Computed values

polar Pca2₁ Hf0.5Zr0.5O2 containing Mg on 3.12% of cation sites together with compensating O-site vacancies on 1.56% of O sites, (111) film, 0% biaxial strain, Zr16Hf15MgO63 SQS cell, homogeneous polarization switching via the tetragonal phase
functional: DFT (PBEsol)
remark: the same calculation in r2SCAN+rVV10 missed its lab check; real films switch at far lower fields
intrinsic coercive field for forward switching, from the steepest slope of the energy path: 11.1 MV/cm
ideal coercive field from the steepest point of the switching energy profile, backward: 10.4 MV/cm